| crystal | symmetry | case | functional | remark | result |
|---|---|---|---|---|---|
| reaction Ru(CH3)(Cp)* → Ru(Cp)* + CH3* on Ru(0001) | - | - | optB88-vdW//rev-vdW-DF2 | the same calculation in rev-vdW-DF2 missed its lab check; no saddle, as the path falls straight to the products | barrier along the proposed path, relative to the adsorbed reactant 0.33 eV |
| Mo(110), with half a layer of O in threefold hollows (2×1) | - | C atom (bonded to 2 O, and to 2 Mo of the surface) of intact adsorbed CO2, coverage 0.89 per nm² | r2SCAN on r2SCAN+rVV10 geometries | - | ground-state Bader charge of C 1.10 e; Q<sub>Bader</sub> of C (final state, incl. core-hole charge) 0.17 e; ΔN<sub>Bader</sub> of the adsorbate (core-hole state minus ground state, overestimates charge transfer) 0.95 |
| Cr-substituted AlN in the rocksalt structure (Cr cation-site fraction 50%) | - | stress-free, Al<sub>24</sub>Cr<sub>24</sub>N<sub>48</sub> SQS supercell, one configuration | r2SCAN+rVV10 | not checked against measurements; an electronic state is unsure | a-axis length 4.111 Å |
| formation of Co(PF<sub>3</sub>)* and PF<sub>3</sub>* from Co(PF<sub>3</sub>)<sub>2</sub>* on CoSi<sub>2</sub>(111) | - | - | non-spin-polarized r2SCAN+rVV10//rev-vdW-DF2 in VASP | the same calculation in rev-vdW-DF2 missed its lab check; these minima needn't be the lowest | forward activation energy from the local minimum immediately preceding the transition state 0.881 eV; reverse barrier from the local minimum just after the transition state 0.289 eV |
| B2 MgLa | - | r2SCAN lattice parameters and atomic positions | PBEsol | - | ⟨v<sub>F</sub>⟩ 3.96 ×10⁵ m/s |
| bilayer of MoSSe (S-Mo-Se from the bottom) on MoSSe (Se-Mo-S from the bottom) in AbA CbC stacking | - | atomic planes listed from the bottom, A/B/C for anions and a/b/c for cations | HSE06-D3(BJ) on r2SCAN+rVV10 geometries | not checked against measurements; sensitive to the layer spacing, which this method didn't relax | energy relative to AbA BaB stacking 6.80 meV per unit cell |
| 4H-carborundum | - | carbon-vacancy pair (C<sub>Si</sub>–V<sub>Si</sub>), 4H polytype, charge -1, Cs symmetry, local vibrational mode: the highest of 3, mostly of atoms other than the defect's C, in a phonon gap | r2SCAN | its lab check passed, but had no case like this; the ground state's spin is unsure | harmonic isotopic shift Δν relative to ¹²C on ¹³C labeling of the defect's C atom -1.0 cm⁻¹ |
| orthorhombic OsLa<sub>3</sub> | Pnma | crystal structure from r2SCAN, cell edges c, a, b in order of increasing length | HSE06 + Boltzmann transport with a constant relaxation time | the same calculation in r2SCAN missed its lab check on Hall coefficients for a constant mean free path | ordinary Hall coefficient for B ∥ a and ω<sub>cτ</sub> ≪ 1 at 295 K (R<sub>H</sub> < 0 for electrons) 0.890 ×10⁻¹⁰ m³/C; ordinary low-field Hall coefficient R<sub>H</sub> for B ∥ b at 295 K (negative for electrons) -1.77 ×10⁻¹⁰ m³/C; initial slope dρ_H/dB of the ordinary Hall resistivity at 295 K for B ∥ c (negative if electron-like) -11.3 ×10⁻¹⁰ m³/C; ordinary R<sub>H</sub> at 295 K (low-field limit, directional average, negative if electron-like) -4.07 ×10⁻¹⁰ m³/C |
| Rh(CH<sub>3</sub>)(CO)<sub>2</sub>* on Rh(111) | - | - | rev-vdW-DF2 | - | net QTAIM charge on the adsorbate -0.36 e; work function change upon adsorption at one adsorbate per 1.01 nm² -0.04 eV; upper end of the adsorbate's harmonic vibrational spectrum 3054 cm⁻¹ |
| α-PbO<sub>2</sub>-type TiO<sub>2</sub> supercell (16 formula units) containing 1 Zn on the Ti sublattice and 1 oxygen vacancy | - | space group P1, fully optimized lattice, most stable atomic arrangement found | r2SCAN+rVV10 | not checked against measurements; the α-PbO2-type cell's phonons weren't tested | mean distance between titanium and its coordinating neighbours 1.932 Å; effective number of nearest neighbors around Ti 5.4; mean distance between zinc and its coordinating neighbours 2.008 Å; effective number of nearest neighbors around Zn 4.9 |
| scission of chemisorbed Ta(CH<sub>3</sub>O) into adsorbed Ta and adsorbed CH<sub>3</sub>O on Al-terminated Al<sub>3</sub>Ta(110) | - | - | harmonic transition-state theory on r2SCAN+rVV10//rev-vdW-DF2 | the same calculation in rev-vdW-DF2 missed its lab check on barriers | log10 of the forward rate constant in s⁻¹ at 200 °C -1.4; log10 of the forward rate constant in s⁻¹ at 300 °C 0.9; log10 of the forward rate constant in s⁻¹ at 400 °C 2.5; log₁₀(k_−1/s⁻¹), reverse step, per site with θ = 1 for each reacting adsorbate, T = 300 °C 8.6 |
| gaseous NBr | - | name: nitrogen monobromide | ωB97M-V//ωB97X-D3(BJ) | not checked against measurements | first adiabatic ionization energy 10.47 eV; electron affinity (vertical) 0.74 eV; AEA (anion consists of loosely bound fragments) 1.25 eV |